DFT results

KNaCdSnS4 (I-4) by PBEsol -> mh* (harmonic average over directions) 0.836 mₑ, Voigt–Reuss–Hill shear modulus 9.94 GPa, Hill Young's modulus EH 26.49 GPa, c11 64.53 GPa, c12 27.04 GPa
Mg2HgZn2Se5 (R3m) by r²SCAN -> mh* (harmonic average over directions) 0.351 mₑ
AgCu₃Ge₄P₄S₄ (R3m) by HSE06 -> mh* (harmonic average over directions) 0.289 mₑ
H₄ISb (P4/nmm) by LAK -> mh* (harmonic average over directions) 0.896 mₑ
AgInMgSSe₂ (Cm) by N12 -> mh* (harmonic average over directions) 0.883 mₑ, Voigt–Reuss–Hill shear modulus 15.96 GPa, Hill Young's modulus EH 43.31 GPa, frequency of the highest optical mode at Γ in the computed cell 309.4 cm^-1, isotropic Poisson ratio (VRH) 0.357, isotropic aggregate VP 3.901 km/s
Cl₂NbSe₂ (P1̄) by r²SCAN+D3(BJ)-ATM -> mh* (harmonic average over directions) 2.404 mₑ
BaAu2SnSe4 (I222) by PBEsol -> mh* (harmonic average over directions) 0.396 mₑ
ordered BiI₂.₅Br₀.₅ (P1) by PBEsol+D3 -> mh* (harmonic average over directions) 1.044 mₑ
LaY2Sc3O9 (Cm) by PBEsol (remark: doubtful) -> mh* (harmonic average over directions) 4.992 mₑ
AgAuIn2O4 (P2/m) by r²SCAN -> mh* (harmonic average over directions) 0.534 mₑ, alloy formation enthalpy from the R3̄m parent compounds AgInO₂ and AuInO₂ -14.80 meV/atom
ordered HfS₁.₅Se₀.₅ (Pm), two-dimensional crystal, 1-layer-thick film by r²SCAN+D3(BJ) -> mh* (harmonic average over directions) 0.247 mₑ
CCl₂Lu₂ (R3̄m), two-dimensional crystal, 2-layer stack by TM -> mh* (harmonic average over directions) 0.741 mₑ
SiSbSe3 (R-3) by HSE06+D3(BJ) -> mh* (harmonic average over directions) 0.370 mₑ
ordered Mg₀.₂₅Zn₀.₅Hg₀.₂₅Se₀.₅Te₀.₅ (Pm) by TASK -> mh* (harmonic average over directions) 0.308 mₑ
tetragonal CaTiO3 (I4/mcm) by HSE06 -> mh* (harmonic average over directions) 1.724 mₑ
LuBiO4 (I41/a) by BLYP+U (remark: doubtful) -> mh* (harmonic average over directions) 3.157 mₑ
AlInO₃ (Cmc2₁) by TASK -> mh* (harmonic average over directions) 1.811 mₑ, median optical excitation energy 12.53 eV
AgLi₅O₄ (C2/m) by r²SCAN (remark: doubtful) -> mh* (harmonic average over directions) 4.382 mₑ
ordered Cd₀.₈Zn₀.₂S (I4̄) by PBEsol+D3(BJ) -> mh* (harmonic average over directions) 0.300 mₑ
Mg2AgGaSe3S (Cm) by r²SCAN (remark: doubtful) -> mh* (harmonic average over directions) 0.673 mₑ
ordered Rb₀.₅K₀.₅MnF₃ (I4̄2m) by PBEsol (remark: not the ground state; doubtful) -> mh* (harmonic average over directions) 1.132 mₑ
YWN3 (C2/m) by vdW-DF-cx (remark: doubtful) -> mh* (harmonic average over directions) 0.897 mₑ
InBiS (C2/m), sheet, 5 layers by r²SCAN+D3(BJ)+SOC (remark: doubtful) -> mh* (harmonic average over directions) 0.182 mₑ
Ag₂SeSrTe (P3m1) by r²SCAN -> mh* (harmonic average over directions) 0.293 mₑ
Sr5Pb3O8 (Imm2) by rev-vdW-DF2 -> mh* (harmonic average over directions) 0.299 mₑ
ordered KIn₀.₅Ga₀.₅Te₂ (I4̄) by r²SCAN -> mh* (harmonic average over directions) 0.490 mₑ
AuBrCl₃Na₅ (Cm) by SOGGA (remark: doubtful) -> mh* (harmonic average over directions) 1.059 mₑ
BeCd₃SeTe₃ (R3m) by r²SCAN-L -> mh* (harmonic average over directions) 0.379 mₑ, alloy formation enthalpy from the P4̄3m parent compounds BeCd₃Se₄ and BeCd₃Te₄ 12.39 meV/atom
silver tetrabromomercurate (I4̄) by r²SCAN -> mh* (harmonic average over directions) 0.794 mₑ, Voigt–Reuss–Hill shear modulus 3.13 GPa, Hill Young's modulus EH 8.73 GPa, c11 16.98 GPa, c12 14.36 GPa, c13 12.18 GPa
magnesium azide (Fddd) by PBEsol (remark: doubtful: it relaxed to a cell whose proportions differ from the given one's by over 8%) -> mh* (harmonic average over directions) 3.639 mₑ, Voigt–Reuss–Hill shear modulus 6.50 GPa, Hill Young's modulus EH 16.12 GPa, frequency of the highest optical mode at Γ in the computed cell 2330 cm^-1, isotropic Poisson ratio (VRH) 0.239, isotropic aggregate VP 3.605 km/s
BiCuP₂Se₆ (R3̄) by rev-vdW-DF2 -> mh* (harmonic average over directions) 0.896 mₑ
MgNbRuAl (F-43m) by HSE06 (remark: doubtful) -> mh* (harmonic average over directions) 0.533 mₑ